AuAl5S8 (space group F-43m), temperature: 300
functional: Boltzmann equation in PET-MAD, on a structure that the potential relaxed and DFT didn't
mean lattice thermal conductivity at 300 K by the Boltzmann equation in a learned potential: 1.74 W/(m K)
lattice thermal conductivity in its best direction at 300 K by the Boltzmann equation in a learned potential: 1.74 W/(m K)
lattice thermal conductivity in its worst direction at 300 K by the Boltzmann equation in a learned potential: 1.74 W/(m K)
ratio of the best direction's lattice thermal conductivity to the worst's at 300 K by the Boltzmann equation in a learned potential: 1.00
mean lattice thermal conductivity with one isotope of each element at 300 K by the Boltzmann equation in a learned potential: 1.75 W/(m K)
mean width of the phonons, as a share of their frequency, at 300 K by the Boltzmann equation in a learned potential: 4.17 %

Ra$_{2}$U$_{2}$O$_{7}$ (space group Fd$\bar{3}$m, no. 227)
functional: r2SCAN+U
net moment: 0.00 μB per atom

YReCo (space group Imma, no. 74)
functional: r2SCAN, quasi-harmonic to first order
mean linear thermal expansion at 300 K by r2SCAN: 8.3 10⁻⁶/K
mean linear thermal expansion from 300 to 1000 K by r2SCAN: 8.6 10⁻⁶/K
mean Grüneisen parameter at 300 K by r2SCAN: 1.50
thermal pressure coefficient at 300 K by r2SCAN: 3.49 MPa/K

Sc2Os3Ge (space group R-3m)
functional: r2SCAN
shear modulus: 62 GPa
Young's modulus: 168 GPa

La2Al2TeSe5 (space group Amm2)
functional: r2SCAN+D4
net moment: 0.00 μB per atom

BeZn$_{3}$Al$_{4}$Sb$_{4}$Te$_{4}$ (space group Pm, no. 6)
functional: HSE06 with independent particles, at long wavelengths
long-wave birefringence by independent particles on HSE06's bands: 0.035
long-wave refractive index by independent particles on HSE06's bands: 2.88

Ca$_{5}$Pb$_{3}$Zr$_{8}$O$_{24}$ (space group Pmc2$_{1}$, no. 26)
functional: HSE06
calculated least direct gap: 4.47 eV

ZnGeTeO$_{6}$ (space group P312, no. 149)
functional: r2SCAN
lattice thermal conductivity in its best direction at 300 K by the Boltzmann equation in r2SCAN: 8.93 W/(m K)